A C atom (in C4H10O3P; bonded to 2 H and 2 C; one of 2 alike) of reacted BuPO3H2 (split into C4H10O3P (on Hf) and H (on O)) on amorphous HfO₂ with 6.7 OH groups/nm² (coverage 0.42 per nm²) was studied in r²SCAN ΔSCF on r²SCAN+rVV10 geometries (remark: not checked against measurements; one small patch, and a learned potential made the glass; other products may be lower), where its core-level C 1s binding-energy shift (relative to C bonded to 2 H and 2 C in gaseous BuPO3H2, a mean over 2 such atoms) equals -0.94 eV, its initial-state part of the C 1s shift (relative to C bonded to 2 H and 2 C in gaseous BuPO3H2, a mean over 2 such atoms) equals -0.22 eV and its final-state (screening) part of the C 1s shift (relative to C bonded to 2 H and 2 C in gaseous BuPO3H2, a mean over 2 such atoms) equals -0.72 eV.